Simulation summary

PBEsol on HSE06 geometries gives a defect pair of a La atom occupying a Hf lattice site and a F atom occupying an O lattice site (La_Hf–F_O) in monoclinic HfO2 [P21/c] (charge -1, spin 1/2, on the O site with 3 Hf at a mean 2.08 Å, about C1 symmetry, nucleus: Hf with 6 O at 2.07 to 2.28 Å and 1 F at 2.12 Å, with the most spin) (remark: hardly checked against measurements for such a metal; this charge is never the stable one; the orbital term is left out, and may be large; the isotropic part lacks core polarization) an A_iso(¹⁷⁷Hf) of 10.5 MHz and a ¹⁷⁷Hf anisotropic hyperfine parameter b (A∥ = a + 2b) of 6.72 MHz.